Calculated properties

## L12 GeNi3 (space group Pm-3m)
the RPA on formation and cohesion (on PBEsol's orbitals) results
formation energy from exact exchange plus RPA correlation (EXX+RPA): -0.27 eV per atom
experiment: formation enthalpy = -117 kJ/mol

## N5ScTi3 (space group Cm)
the RPA on formation and cohesion (on PBEsol's orbitals) results
remark: from hcp Ti
formation energy from exact exchange plus RPA correlation (EXX+RPA): -1.50 eV per atom

## IrSnY (space group P-62m)
the RPA on formation and cohesion (on PBEsol's orbitals) results
remark: from white Sn
formation energy from exact exchange plus RPA correlation (EXX+RPA): -0.94 eV per atom

## Be2NbN3 (space group C2/c)
the RPA on formation and cohesion (on PBEsol's orbitals) results
formation energy from exact exchange plus RPA correlation (EXX+RPA): -0.97 eV per atom

## Be5Pt (space group F-43m)
the RPA on formation and cohesion (on PBEsol's orbitals) results
formation energy from exact exchange plus RPA correlation (EXX+RPA): -0.48 eV per atom

## Al2IrLi (space group Fm-3m)
the RPA on formation and cohesion (on PBEsol's orbitals) results
formation energy from exact exchange plus RPA correlation (EXX+RPA): -0.73 eV per atom

## Pb3Y (space group Pm-3m)
the RPA on formation and cohesion (on PBEsol's orbitals) results
formation energy from exact exchange plus RPA correlation (EXX+RPA): -0.35 eV per atom
cohesive energy E_coh from ACFDT-RPA: 3.46 eV per atom
experiment: formation enthalpy = -112.1 kJ/mol (direct isoperibol calorimetry)

## ScBeSi (space group P-6m2)
the RPA on formation and cohesion (on PBEsol's orbitals) results
formation energy from exact exchange plus RPA correlation (EXX+RPA): -0.60 eV per atom
cohesive energy E_coh from ACFDT-RPA: 4.32 eV per atom

## Sc2Au2In (space group P4/mbm)
the RPA on formation and cohesion (on PBEsol's orbitals) results
remark: from fcc In
formation energy from exact exchange plus RPA correlation (EXX+RPA): -0.77 eV per atom

## LiScZr2O6 (space group Pmn21)
the RPA on formation and cohesion (on PBEsol's orbitals) results
remark: from hcp Zr
formation energy from exact exchange plus RPA correlation (EXX+RPA): -3.44 eV per atom

## Pt2CuIn (space group P4/mmm)
the RPA on formation and cohesion (on PBEsol's orbitals) results
remark: from fcc In
formation energy from exact exchange plus RPA correlation (EXX+RPA): -0.43 eV per atom

## Cu3Sb (space group Fm-3m)
the RPA on formation and cohesion (on PBEsol's orbitals) results
formation energy from exact exchange plus RPA correlation (EXX+RPA): 0.13 eV per atom
cohesive energy E_coh from ACFDT-RPA: 2.97 eV per atom
experiment: Cu3Sb (phase not stated): formation enthalpy = -2.5 kcal/mol, or -0.0271 eV/atom (298 K)

## cherepanovite (AsRh)
the RPA on formation and cohesion (on PBEsol's orbitals) results
formation energy from exact exchange plus RPA correlation (EXX+RPA): -0.50 eV per atom
cohesive energy E_coh from ACFDT-RPA: 4.62 eV per atom

## GaInSc2 (space group Fm-3m)
the RPA on formation and cohesion (on PBEsol's orbitals) results
remark: from fcc In
formation energy from exact exchange plus RPA correlation (EXX+RPA): -0.50 eV per atom

## Pt3In2 (space group R-3m)
the RPA on formation and cohesion (on PBEsol's orbitals) results
remark: from fcc In
formation energy from exact exchange plus RPA correlation (EXX+RPA): -0.52 eV per atom

## α-NaAlO2 (space group R-3m)
the RPA on formation and cohesion (on PBEsol's orbitals) results
formation energy from exact exchange plus RPA correlation (EXX+RPA): -2.82 eV per atom
cohesive energy E_coh from ACFDT-RPA: 5.07 eV per atom
experiment: NaAlO2 (Pna21): formation enthalpy = -273 kcal/mol (298 K)

## AlNi (space group P2_13)
the RPA on formation and cohesion (on PBEsol's orbitals) results
formation energy from exact exchange plus RPA correlation (EXX+RPA): -0.56 eV per atom
experiment: AlNi (Pm-3m): formation enthalpy = -118 kJ/mol

## Ca2FN (space group I4_1/amd)
the RPA on formation and cohesion (on PBEsol's orbitals) results
formation energy from exact exchange plus RPA correlation (EXX+RPA): -2.12 eV per atom
cohesive energy E_coh from ACFDT-RPA: 4.23 eV per atom

## CrCs2N4Ti (space group F-43m)
the RPA on formation and cohesion (on PBEsol's orbitals) results
remark: from hcp Ti
formation energy from exact exchange plus RPA correlation (EXX+RPA): -0.64 eV per atom

## B2 NiSi (space group Pm-3m)
the RPA on formation and cohesion (on PBEsol's orbitals) results
formation energy from exact exchange plus RPA correlation (EXX+RPA): -0.15 eV per atom
experiment: NiSi (Pnma): formation enthalpy = -85.772 kJ/mol

## CeSi2 (space group P6/mmm)
the RPA on formation and cohesion (on PBEsol's orbitals) results
formation energy from exact exchange plus RPA correlation (EXX+RPA): -0.65 eV per atom
experiment: CeSi2 (I41/amd): formation enthalpy = -50 kcal/mol (298 K)

## LiCu5Si2 (space group Pmm2)
the RPA on formation and cohesion (on PBEsol's orbitals) results
formation energy from exact exchange plus RPA correlation (EXX+RPA): -0.11 eV per atom
cohesive energy E_coh from ACFDT-RPA: 3.39 eV per atom

## α-Li3N
the RPA on formation and cohesion (on PBE's orbitals) results
formation energy from exact exchange plus RPA correlation (EXX+RPA): -0.43 eV per atom
cohesive energy E_coh from ACFDT-RPA: 2.74 eV per atom
experiment: formation enthalpy = -164.6 kJ/mol (298 K)

## Fe2P-type Ni2P
the RPA on formation and cohesion (on PBEsol's orbitals) results
formation energy from exact exchange plus RPA correlation (EXX+RPA): -0.42 eV per atom
experiment: formation enthalpy = -44 kcal/mol, or -0.636 eV/atom (298 K)